Simulation summary

- tetragonal BaAg4As2 (barium silver arsenide) (#136), (001) surface, d_slab = 8.6 Å: DFT (r2SCAN) (remark: doubtful) work function 4.00 eV
- tetragonal intermetallic CrNi4(001) slab (#87), d_slab = 6.9 Å: DFT (PBEsol) work function 4.88 eV